compound	space group	system	method	result	measured
Ba2Cu3O4Br2	I4/mmm	compare: mixture	RPBE	RPBE band gap 0.00 eV	-
HfMoSn₄ intermetallic	I4/mcm, No. 140	-	r2SCAN	crystal density 9.15 g/cm³; signed distance to the hull of all other phases (positive above) 27 meV atom⁻¹; cohesive energy (E_coh) 4.28 eV per atom; density of states at the Fermi level 0.17 per eV per atom	-
iridium diphosphide	P2₁/c, No. 14	-	HSE06	computed E_gap 1.17 eV	optical gap = 1.1 eV (298 K)
SrBi2O6	P-31m	-	G0W0@r2SCAN	computed difference between the direct and fundamental G0W0 band gaps without excitonic effects 0.21 eV	-
cubic double perovskite Ba₂LuOsO₆	-	-	r2SCAN	crystal density 8.55 g/cm³; signed distance to the hull of all other phases (positive above) -90 meV atom⁻¹; cohesive energy (E_coh) 6.14 eV per atom	-
B2 barium telluride	-	-	HSE06	computed E_gap 1.50 eV	-
magnesium tungsten nitride (Mg₃WN₄)	P4̄3m, No. 215	-	r2SCAN	formation energy -0.51 eV per atom	-
MgBe3O4	P-43m	-	r2SCAN	net magnetic moment μ 0.00 μ_B/atom	-
SrRu₃Ga₂ intermetallic	P6/mmm, No. 191	-	r2SCAN	largest local moment 1.00 Bohr magnetons; magnetisation μ_0M 0.32 T; abs((N_↑ − N_↓)/(N_↑ + N_↓)) at E_F 29 %; energy change from FM to the most stable non-FM ordering 11.5 meV per magnetic atom	-
O3-NaCrO2	R-3m	start: HSE06	DFT (HSE06)	HSE06 starting-point band gap for G0W0 4.91 eV	-
Pb₂MgTeO₆	R3, No. 146	-	r2SCAN	crystal density 8.57 g/cm³; signed distance to the hull of all other phases (positive above) 2 meV atom⁻¹; cohesive energy (E_coh) 4.28 eV per atom	-
NaBe(CO3)(OH)	P21	-	r2SCAN+rVV10, under hydrostatic pressure	B (hydrostatic compression) 54 GPa	-
TlFe2OF5	Immm	-	r2SCAN+U fit to orders	spin-wave bandwidth (total-energy mapping method) 84 meV; Curie-Weiss temperature from energy mapping -917 K; magnon velocity from energy mapping 29.3 km/s; mean-field Néel temperature T_N from energy mapping 868 K	-
chromium(II) chloride	Pnnm, No. 58	-	r2SCAN+rVV10	largest local moment 3.39 Bohr magnetons; magnetisation μ_0M 0.00 T; energy change from FM to the most stable non-FM ordering -12 meV per magnetic atom	ordered moment = 3.86 μB (distorted rutile, for Cr)
calcium ferrite	P6̄, No. 174	-	r2SCAN+U	largest local moment 3.96 Bohr magnetons; magnetisation μ_0M 0.00 T; energy change from FM to the most stable non-FM ordering -106 meV per magnetic atom	CaFe2O4 (Pnma): ordered moment = 4 μB (for Fe, 4.2 K)
magnesium vanadium oxide (Mg₂VO₃)	C2/m, No. 12	-	r2SCAN	cell volume per atom 9.5 Å³/atom	-